Computed values

SevenNet-0 (machine-learned potential) gives titanium cobalt palladium silicide (TiCo2PdSi4) in Pm, No. 6 a bulk modulus B of 161 GPa. TPSS gives zirconium germanide (ZrGe) in P6_3/mmc, No. 194 a cell volume per atom of 21.1 A^3/atom. SevenNet-l3i5 (machine-learned potential) gives AlCuOTe in P4/nmm, No. 129 a formation enthalpy of -1.05 eV per atom. PET-OMat-S (machine-learned potential) gives intermetallic Ag6CdGa in P4/mmm, No. 123 a C44 of 32.96 GPa and a Poisson's ratio from the Hill-averaged bulk and shear moduli of 0.394.